Computed values

| Formula | Symmetry | Theory | Result |
|---|---|---|---|
| TeO3 | R-3c | r2SCAN meta-GGA | net moment 0.00 μB per atom |
| WFeB | Pnma | r2SCAN meta-GGA | energy of formation -0.31 eV per atom |